Calculated properties

Crystal; Space group; System; Method; Result
SnCl4; P2/c; -; HSE06@PBE; computed band-gap energy 3.76 eV
β-NaS; #194; biaxially strained by +2% in the (0001) plane; PBE; "strain energy Es 3.903 meV per atom; avg. in-plane stress (+ = tension) 1.327 GPa"
HgBiO2; #99; 8 GPa; PBE; relative volume change -18.24 %
ordered Si0.5Ge0.5; #186; biaxially strained by -4.5% in the (11-20) plane; Tersoff (force field); frequency of the lowest Γ-point optical mode (negative values denote imaginary frequencies) 67.19 cm⁻¹